Computed values

halite (common salt), P = 2 GPa / DFT (PBE) / theoretical band gap: 5.25 eV; vs experiment: NaCl (rock salt (B1), Fm-3m) at ambient pressure: band gap 8.44 eV
orthorhombic MgCd3S4 (Amm2) / PBE0@PBE / theoretical minimum direct energy gap: 3.090 eV
rhombohedral PdCo (R-3m) / AM05 (remark: not the ground state) / near-Fermi-level density of states (DOS, window half-width ≈ 0.4 eV): 1.497 states/eV per atom / maximum local spin moment: 1.931 μB; vs experiment: PdCo (phase not stated): ordered moment 1.97 μB (for Co, neutron diffraction)
hexagonal HfMoN2 (P-6m2), -4.5% (0001) biaxial strain, out-of-plane dimension fixed / DFT (PBE) / lowest zone-center optical phonon frequency (negative if imaginary): -65.42 cm-1
orthorhombic FeCoPtNi (Pmmm), +1% uniaxial strain parallel to [010] / PET-OMat-S (machine-learned potential) / E_strain: 0.533 meV atom⁻¹ / longitudinal stress in uniaxial tension (+) or compression (−): 1.394 GPa
W3MoTe8 (P-6m2), +2.4% uniaxial strain along [11-20], other dimensions held / DFT (PBEsol) (remark: doubtful) / effective mass of electrons: 0.82 m_e
tetragonal Ti2GeSi (P4/mmm), P = 8 GPa / SevenNet-l3i5 (machine-learned potential) / volume per atom: 14.2 A^3/atom
tetragonal Nb2V2GeSi (P4mm) / SevenNet-l3i5 (machine-learned potential) / elastic stiffness c11: 211.9 GPa / elastic stiffness c12: 214.2 GPa / elastic stiffness c13: 149.3 GPa / elastic stiffness c33: 388.9 GPa / elastic stiffness c44: 72.70 GPa
SiC (Pmm2), -1.2% biaxial strain in the (010) plane / DFT (r2SCAN) / a: 2.861 Å / lattice parameter b: 6.771 Å / c lattice constant: 4.307 Å / ρ_calc: 3.192 g/cm³ / average distance from each atom to its closest neighbor: 1.814 Å / smallest first-neighbour distance of carbon: 1.593 Å; vs experiment: unstrained SiC (hexagonal, P63mc): density 3.2 g/cm³ (300 K)
orthorhombic Sb4Se3Te3 (Pmn2_1), +1% (010) biaxial strain / HSE06@PBE / theoretical band gap: 0.64 eV; vs experiment: unstrained Sb2Se1.5Te1.5 (alloy): optical gap 0.09 eV (optical properties)
trigonal GeSiC2 (P3m1) / SevenNet-l3i5 (machine-learned potential) / volume per atom: 11.4 A^3/atom
trigonal Si2CGe (P3m1), -2% (10-10) biaxial strain / DFT (PBE) (remark: doubtful) / E_strain: 8.219 meV atom⁻¹
trigonal Cu2InGaO4 (P-3m1), P = 9 GPa / PW91 / effective mass of electrons: 0.48 m_e
hexagonal ZrCo6Ge3Si3 (P-6m2), +2.4% (0001) biaxial strain, out-of-plane dimension fixed / DFT (r2SCAN) / average distance from each atom to its closest neighbor: 2.393 Å / smallest first-neighbour distance of germanium: 2.371 Å / d_max from Ge to its first coordination shell: 2.440 Å
TiNiSi (F-43m), +0.8% uniaxial strain along [111] / HSEsol / theoretical band gap: 0.97 eV
tetragonal FeCo2Ni (P4/mmm), +1% (100) biaxial strain, out-of-plane dimension fixed / DFT (PBE) / near-Fermi-level density of states (DOS, window half-width ≈ 0.2 eV): 0.886 states/eV per atom / Fermi velocity averaged over the Fermi surface: 3.153 10⁵ m/s / spin polarization around the Fermi energy: -62.20 % / maximum local spin moment: 2.669 μB
rhombohedral Cu2TaNbO6 (R3) / PBE0 / theoretical band gap: 2.31 eV
CrCo2Al (Fm-3m), +1.6% biaxial strain in the (001) plane / DFT (PBEsol) / ρ_calc: 7.219 g/cm³ / average distance from each atom to its closest neighbor: 2.451 Å / smallest first-neighbour distance of cobalt: 2.451 Å / d_max from Co to its first coordination shell: 2.451 Å / lattice strain Δd/d_0 of the (001) planes: -2.009 %
SiO2 (Pna21), +3% biaxial strain in the (001) plane, other dimensions held / DFT (PBE) / average distance from each atom to its closest neighbor: 1.626 Å / smallest first-neighbour distance of silicon: 1.625 Å / d_max from Si to its first coordination shell: 1.628 Å
tetragonal BaFe2SnO6 (P4/mmm), P = 1.5 GPa / DFT (PBEsol) / near-Fermi-level density of states (DOS, window half-width ≈ 0.2 eV): 0.362 states/eV per atom / spin polarization around the Fermi energy: 10.18 % / maximum local spin moment: 2.587 μB
cubic potassium metatantalate / MACE-MPA-0 (machine-learned potential) / K_0: 175 GPa; vs experiment: bulk modulus 230 GPa
AlB4Sb5 (R3m) / DFT (PBE) / E_f: 0.38 eV atom⁻¹
tetragonal Ir2ZnGa2 (I4/mmm) / DFT (PBE) / volume per atom: 16.0 A^3/atom
orthorhombic CuCrTiTe4 (Ima2) / DFT (PBE) / theoretical band gap: 0.00 eV
boron monophosphide, freestanding sheet / DFT (PBE) / mean in-plane stiffness (2D Young's modulus): 136.8 N/m
trigonal NbWS2Se2 (P3m1), -2.4% (0001) biaxial strain / DFT-LDA / volume per atom: 18.0 A^3/atom
cubic Hf2SiN4 (Fd-3m), fixed Ge2SiN4 cell / DFT (r2SCAN) / near-Fermi-level density of states (DOS, window half-width ≈ 0.4 eV): 0.150 states/eV per atom / modulus of rigidity (Hill average): 167.3 GPa / E_VRH: 455.8 GPa / elastic stiffness c11: 759.5 GPa / elastic stiffness c12: 446.9 GPa / elastic stiffness c44: 175.1 GPa
Ti5HfCN5 (Cm), -0.5% uniaxial strain along [100] / DFT (PBE) / volume per atom: 10.1 A^3/atom
monoclinic SnSi3 (Cm) / DFT (PBEsol) / volume per atom: 23.2 A^3/atom
tetragonal TaNbRu6 (P4/mmm), +1.5% (100) biaxial strain / DFT (PBEsol) / c lattice constant: 7.794 Å / ρ_calc: 12.63 g/cm³ / average distance from each atom to its closest neighbor: 2.718 Å / smallest first-neighbour distance of ruthenium: 2.718 Å / d_max from Ru to its first coordination shell: 2.763 Å / lattice strain Δd/d_0 of the (100) planes: -1.765 %
orthorhombic PbPN3 (Amm2) / MACE-MPA-0 (machine-learned potential) / lowest zone-center optical phonon frequency (negative if imaginary): -91.92 cm-1
cubic SiSn (Fm-3m) / DFT (PBEsol) / near-Fermi-level density of states (DOS, window half-width ≈ 0.2 eV): 0.518 states/eV per atom / Fermi velocity averaged over the Fermi surface: 12.90 10⁵ m/s / modulus of rigidity (Hill average): 23.36 GPa / E_VRH: 63.49 GPa / total-energy difference E − E_Pmm2: 118.4 meV atom⁻¹ / Hill-averaged Poisson ratio: 0.359